DFT results

r²SCAN+rVV10 predicts that neutral Cu on the S site (Cu_{S}) (next to 3 Cr and 1 Cu) in Cr4GaCuS8 (F-43m, cubic) (28-atom simulation cell, with respect to the elemental phases) (remark: not the ground state; doubtful: it includes the strain energy of another functional's geometry) has a formation energy of 4.12 eV.